formula & symmetry & theory & result & experiment \\
\hline
Ag2FeGeS4 & Pmn21 & r2SCAN & ρ$_{calc}$ 4.58 g/cm3; signed distance to the hull of all other phases (positive above) 4 meV per atom; atomisation energy per atom 3.64 eV atom⁻¹ & - \\
S2 Si1 & No. 14 & r²SCAN+rVV10 & ρ$_{calc}$ 2.24 g/cm3; signed distance to the hull of all other phases (positive above) -427 meV per atom; atomisation energy per atom 4.40 eV atom⁻¹ & S2 Si1 (Ibam): density = 2.02 g/cm³ (298 K), cohesive energy = 4.21 eV per atom (heats of formation) \\
Ti4ZnBi2 & I4/mcm & r²SCAN+rVV10 & ρ$_{calc}$ 8.04 g/cm3; signed distance to the hull of all other phases (positive above) -7 meV per atom; atomisation energy per atom 4.06 eV atom⁻¹; DOS at E$_{F}$ 0.63 per eV per atom & - \\
As16 S17 & No. 1 & r²SCAN+rVV10 & ρ$_{calc}$ 3.38 g/cm3; signed distance to the hull of all other phases (positive above) 27 meV per atom; atomisation energy per atom 3.21 eV atom⁻¹ & - \\
Cs1 S3 Ta1 & No. 186 & r²SCAN+rVV10 & ρ$_{calc}$ 4.95 g/cm3; signed distance to the hull of all other phases (positive above) 13 meV per atom; atomisation energy per atom 5.03 eV atom⁻¹ & - \\
Co2 O4 Si1 & No. 62 & r2SCAN & ρ$_{calc}$ 4.77 g/cm3; signed distance to the hull of all other phases (positive above) 55 meV per atom; atomisation energy per atom 5.56 eV atom⁻¹ & density = 4.702 g/cm³ (olivine, 298 K, X-ray) \\
Lu6 S1 Te2 & No. 14 & r2SCAN & ρ$_{calc}$ 9.61 g/cm3; signed distance to the hull of all other phases (positive above) 70 meV per atom; atomisation energy per atom 4.72 eV atom⁻¹; DOS at E$_{F}$ 0.67 per eV per atom & - \\
Sr2La2O5 & Cmcm & r²SCAN+rVV10 & ρ$_{calc}$ 5.69 g/cm3; signed distance to the hull of all other phases (positive above) 64 meV per atom; atomisation energy per atom 6.32 eV atom⁻¹ & - \\
O6 Sc3 Y1 & No. 11 & r²SCAN+rVV10 & ρ$_{calc}$ 4.65 g/cm3; signed distance to the hull of all other phases (positive above) 29 meV per atom; atomisation energy per atom 7.30 eV atom⁻¹ & - \\
Eu1 I6 Pb2 & No. 166 & r²SCAN+rVV10 & ρ$_{calc}$ 5.73 g/cm3; signed distance to the hull of all other phases (positive above) 4 meV per atom; atomisation energy per atom 3.03 eV atom⁻¹ & - \\
Fe3 Ga1 Ta2 & No. 194 & r2SCAN & ρ$_{calc}$ 12.17 g/cm3; signed distance to the hull of all other phases (positive above) -40 meV per atom; atomisation energy per atom 5.65 eV atom⁻¹; DOS at E$_{F}$ 0.67 per eV per atom & - \\
Ge1 Sc5 Te5 & No. 12 & vdW-DF3-opt2 & ρ$_{calc}$ 5.45 g/cm3; signed distance to the hull of all other phases (positive above) 17 meV per atom; DOS at E$_{F}$ 0.27 per eV per atom & - \\
Cu2 Li5 Ni3 O10 & No. 2 & r2SCAN & ρ$_{calc}$ 4.91 g/cm3; signed distance to the hull of all other phases (positive above) 40 meV per atom; atomisation energy per atom 4.33 eV atom⁻¹ & - \\
β-MoSi2 & P6222 & r2SCAN & ρ$_{calc}$ 6.33 g/cm3; signed distance to the hull of all other phases (positive above) 30 meV per atom; atomisation energy per atom 5.43 eV atom⁻¹ & density = 6.29 g/cm³ (C40, hexagonal, X-ray) \\
Cu3 Ni3 Ti2 & No. 155 & r2SCAN & ρ$_{calc}$ 7.88 g/cm3; signed distance to the hull of all other phases (positive above) 34 meV per atom; atomisation energy per atom 4.63 eV atom⁻¹; DOS at E$_{F}$ 0.47 per eV per atom & - \\
Ba2ErSbO6 & Fm-3m & HSE06 & ρ$_{calc}$ 7.45 g/cm3; signed distance to the hull of all other phases (positive above) -102 meV per atom & - \\
L12 Pd$_{3}$Au & No. 221 & r2SCAN & ρ$_{calc}$ 13.76 g/cm3; signed distance to the hull of all other phases (positive above) 0 meV per atom; atomisation energy per atom 3.99 eV atom⁻¹; DOS at E$_{F}$ 1.03 per eV per atom & - \\
Ga1 N1 Ta3 & No. 221 & r2SCAN & ρ$_{calc}$ 13.89 g/cm3; atomisation energy per atom 6.62 eV atom⁻¹; DOS at E$_{F}$ 1.032 per eV per atom & - \\
zinc blende CoO & - & r²SCAN+U & ρ$_{calc}$ 5.25 g/cm3; signed distance to the hull of all other phases (positive above) -69 meV per atom & CoO (rocksalt, Fm-3m): density = 6.5 g/cm³ \\
Bi2 La3 Te1 & No. 12 & r2SCAN & ρ$_{calc}$ 7.39 g/cm3; signed distance to the hull of all other phases (positive above) -1 meV per atom; atomisation energy per atom 4.62 eV atom⁻¹; DOS at E$_{F}$ 0.37 per eV per atom & - \\
B2 Cr1 Ti2 & No. 127 & PBEsol & ρ$_{calc}$ 5.40 g/cm3; signed distance to the hull of all other phases (positive above) 26 meV per atom; DOS at E$_{F}$ 0.57 per eV per atom & - \\
ZrAuGa & P-6m2 & r2SCAN & ρ$_{calc}$ 10.70 g/cm3; signed distance to the hull of all other phases (positive above) -37 meV per atom; atomisation energy per atom 4.65 eV atom⁻¹; DOS at E$_{F}$ 0.30 per eV per atom & - \\
V2AlB6 & P6/mmm & r2SCAN & ρ$_{calc}$ 4.46 g/cm3; signed distance to the hull of all other phases (positive above) 30 meV per atom; DOS at E$_{F}$ 0.27 per eV per atom & - \\
Er1 Ni2 Si2 & No. 139 & r2SCAN & ρ$_{calc}$ 7.80 g/cm3; signed distance to the hull of all other phases (positive above) -58 meV per atom; DOS at E$_{F}$ 0.60 per eV per atom & - \\
As2 Ba3 N2 Sr3 & No. 194 & r²SCAN+rVV10 & ρ$_{calc}$ 5.07 g/cm3; signed distance to the hull of all other phases (positive above) 26 meV per atom; atomisation energy per atom 3.90 eV atom⁻¹ & - \\
Si1 Tc2 & No. 139 & r2SCAN & ρ$_{calc}$ 9.41 g/cm3; signed distance to the hull of all other phases (positive above) -46 meV per atom; atomisation energy per atom 6.15 eV atom⁻¹; DOS at E$_{F}$ 0.46 per eV per atom & - \\
Be3 Ca2 F12 Rb2 & No. 198 & r2SCAN & ρ$_{calc}$ 2.91 g/cm3; signed distance to the hull of all other phases (positive above) 14 meV per atom; atomisation energy per atom 5.13 eV atom⁻¹ & - \\
Ca1 Nb2 O4 & No. 57 & r2SCAN & ρ$_{calc}$ 5.47 g/cm3; signed distance to the hull of all other phases (positive above) 17 meV per atom; atomisation energy per atom 6.65 eV atom⁻¹ & - \\
HfN & P63/mmc & r2SCAN & ρ$_{calc}$ 13.77 g/cm3; atomisation energy per atom 7.56 eV atom⁻¹; DOS at E$_{F}$ 0.10 per eV per atom & HfN (NaCl type, Fm-3m): density = 13.8 g/cm³ (X-ray density); HfN (cubic, Fm-3m): cohesive energy = 7.57 eV per atom (atomization energy from thermochemical data at 298 K) \\
Ba1 O10 Si3 Y2 & No. 11 & r2SCAN & ρ$_{calc}$ 4.27 g/cm3; signed distance to the hull of all other phases (positive above) -9 meV per atom; atomisation energy per atom 6.73 eV atom⁻¹ & - \\
Al1 Mn5 & No. 12 & r2SCAN & ρ$_{calc}$ 5.80 g/cm3; signed distance to the hull of all other phases (positive above) 8 meV per atom; atomisation energy per atom 3.40 eV atom⁻¹; DOS at E$_{F}$ 0.52 per eV per atom & - \\
Bi1 O5 Rb1 Sr2 & No. 71 & r²SCAN+rVV10 & ρ$_{calc}$ 5.96 g/cm3; signed distance to the hull of all other phases (positive above) -29 meV per atom; atomisation energy per atom 4.57 eV atom⁻¹ & - \\